DFT results

PBEsol on HSE06 geometries predicts that the vacancy–C complex (V(O)–C(N)) in sinoite (Si2N2O) (charge 0, spin 1/2, about C1 symmetry, nucleus: Si with 1 O at 1.63 Å, 2 N at 1.72 Å and 1 C at 1.82 Å, 1.82 Å from the atom with the most spin) (remark: the isotropic part lacks core polarization) has a Fermi-contact hyperfine coupling a for silicon-29 of 30.4 MHz and a ²⁹Si anisotropic hyperfine parameter b (with A∥ = a + 2b) of 0.65 MHz.

r²SCAN on HSE06 geometries gives Cd at a substitutional site (Cd(Si)) in Si-I (charge 0, spin 1, about C3v symmetry, nucleus: Si with 4 Si at 2.36 Å, 5.84 Å from the atom with the most spin, mean of 6 alike) (remark: the ground state is unsure; the isotropic part lacks core polarization) a Fermi-contact hyperfine coupling a for silicon-29 of -3.95 MHz and a ²⁹Si anisotropic hyperfine parameter b (with A∥ = a + 2b) of -1.18 MHz.

r²SCAN on HSE06 geometries predicts that the O–Ge complex (O(N)–Ge(Si)) in beta-Si3N4 (charge 0, spin 1/2, on the N site with 3 Si at a mean 1.73 Å, about Cs symmetry, nucleus: Si with 4 N at 1.71 to 1.74 Å, 2.9 Å from the atom with the most spin, mean of 2 alike) (remark: this charge is never the stable one; the isotropic part lacks core polarization) has a Fermi-contact hyperfine coupling a for silicon-29 of 4.78 MHz and a ²⁹Si anisotropic hyperfine parameter b (with A∥ = a + 2b) of -0.47 MHz.

r²SCAN on HSE06 geometries gives the O–N complex (O(C)–N(C)) in 4H-SiC (4H polytype, charge 0, spin 1/2, on the hexagonal site of C and the quasi-cubic site of C, about Cs symmetry, nucleus: Si with 3 C at 1.86 to 2.00 Å and 1 Si at 2.47 Å, 2.47 Å from the atom with the most spin) (remark: this charge is never the stable one; the isotropic part lacks core polarization) a Fermi-contact hyperfine coupling a for silicon-29 of -17.7 MHz and a ²⁹Si anisotropic hyperfine parameter b (with A∥ = a + 2b) of -1.88 MHz.

DD-PBE0 on HSE06 geometries predicts that N on O's site next to interstitial H in alpha-quartz SiO2 in P3221 (charge -1, spin 1/2, about C1 symmetry, nucleus: Si with 4 O at 1.59 to 1.62 Å, 3.85 Å from the atom with the most spin) (remark: this charge is never the stable one; the isotropic part lacks core polarization) has a Fermi-contact hyperfine coupling a for silicon-29 of -47.7 MHz and a ²⁹Si anisotropic hyperfine parameter b (with A∥ = a + 2b) of -2.27 MHz.